First-principles data

[DFT (PBEsol)] Sn_4 cluster on the clean Ti-terminated TiN(111) surface, lowest form found, unreacted with the surface (remark: the same calculation in r2SCAN+rVV10 missed its lab check; includes a change of the slab's own moment; the slab's magnetism may be an artefact): cluster binding energy per atom vs. separated adatoms on the surface (positive = bound) = 0.24 eV, splitting energy into 2-atom + 2-atom adsorbed clusters = 0.24 eV